First-principles data

compound & symmetry & system & functional & bulk modulus [GPa] & expt. \\
\hline
TiTaSi & Fmmm & - & DFT (r2SCAN) & 189 & - \\
tetragonal Cd$_3$Mg$_2$TeS$_4$ & I$\bar{4}$m2 & - & DFT (r2SCAN) & 55 & - \\
SrCo2O4 & P21/m & - & r2SCAN+U & 169 & - \\
tetragonal HgLi$_2$Cl$_4$ & I$\bar{4}$2m & - & r2SCAN+rVV10 & 17 & - \\
triclinic SnRbS$_3$ & P$\bar{1}$ & - & r2SCAN+rVV10 & 21 & - \\
Zn3MnS4 & I-42m & - & r2SCAN+rVV10 & 76 & - \\
hexagonal Rb$_2$Te$_2$ & P$\bar{6}$2m & - & r2SCAN+rVV10 & 14 & - \\
orthorhombic Cu$_3$Lu$_2$CsSe$_5$ & Cmcm & - & r2SCAN+rVV10 & 57 & - \\
orthorhombic MoYO$_3$ & Pnma & - & DFT (r2SCAN) & 191 & - \\
In2VSe4 & P-3m1 & - & r2SCAN+rVV10 & 36 & - \\
orthorhombic ZnCoMg & Imma & - & DFT (r2SCAN) & 96 & - \\
defect chalcopyrite CdGa2S4 & I-4 & - & DFT (r2SCAN) & 44 & - \\
cubic RuO$_4$ & - & - & r2SCAN+rVV10 & 17 & - \\
monoclinic ScYSrTe$_4$ & P2/m & - & r2SCAN+rVV10 & 36 & - \\
H3PO4 & R3 & - & r2SCAN+rVV10 & 16 & - \\
TiMoB & Cmcm & - & DFT (r2SCAN) & 233 & - \\
triclinic Fe$_{13}$Ge$_2$ & P$\bar{1}$ & - & DFT (r2SCAN) & 163 & - \\
potassium permanganate (KMnO4) & P21/c, no. 14 & spin-restricted & r2SCAN+rVV10 & 28 & - \\
triclinic V$_3$O$_5$ & P$\bar{1}$ & - & r2SCAN+U & 211 & V3O5 (P2/c): bulk modulus = 269 GPa (single crystal, isothermal, linear PV fit, diamond anvil cell XRD) \\
scheelite-type MoSrO$_4$ & I4$_1$/a & - & r2SCAN+U & 73 & bulk modulus = 73 GPa \\
wurtzite AlN & P63mc & - & r2SCAN+rVV10 & 212 & bulk modulus = 210 GPa (wurtzite, 300 K) \\
orthorhombic Sb$_2$Se$_5$ & Fdd2 & - & r2SCAN+rVV10 & 18 & - \\
Mg4TiN4 & P-1 & - & DFT (r2SCAN) & 132 & - \\
hexagonal SnZnLa & P6$_3$/mmc & - & DFT (r2SCAN) & 64 & - \\
Mg2Pt4Si3 & Cmce & - & DFT (r2SCAN) & 167 & - \\
inverse spinel Al$_2$NiO$_4$ & Imma & - & r2SCAN+U & 208 & - \\
cubic ordered CdSe$_{0.875}$S$_{0.125}$ & F$\bar{4}$3m & - & r2SCAN+rVV10 & 55 & - \\
orthorhombic CrFeMgO$_4$ & Imma & - & r2SCAN+U & 180 & - \\
orthorhombic ordered CuTe$_{0.75}$S$_{0.25}$ & Pmm2 & - & r2SCAN+rVV10 & 35 & - \\
rhombohedral Pb$_2$CaSb$_2$ & R$\bar{3}$m & - & r2SCAN+rVV10 & 35 & - \\
triclinic ScRbHBP$_2$O$_9$ & P$\bar{1}$ & - & DFT (r2SCAN) & 60 & - \\
φ-Al$_{10}$Mn$_3$ & - & - & DFT (r2SCAN) & 103 & - \\